Calculated properties

Q: What does DFT (PBEsol) give for LaNaO$_6$Ti$_2$ in P4/mmm, No. 123 (+3.38% shear, axes [110] and [001])?
A: The strain-induced change in total energy is 3.498 meV per atom and the shearing stress (τ) is 2.874 GPa.